Simulation summary

With rev-vdW-DF2, we obtain for PbBi₂Te₂Se₂ (P2/m, no. 10) (+3% uniaxial deformation along [100]) (remark: doubtful: the gap is so narrow that the bands may be inverted) a CBM effective mass of 0.12 m_e.
With DFT-HSE06, we obtain for Pb₃Cd₂S₅ (I4/mmm, no. 139) (remark: doubtful) a CBM effective mass of 0.27 m_e.
Calculations on KNbO₃ (Amm2, no. 38) (at 10 GPa) with DFT-HSE06 yield a CBM effective mass of 0.44 m_e.
Calculations on CsScH₂P₂O₈ (P2₁/c, no. 14) (+3% uniaxial deformation along [100]) with r2SCAN+D3(BJ) yield a CBM effective mass of 5.74 m_e.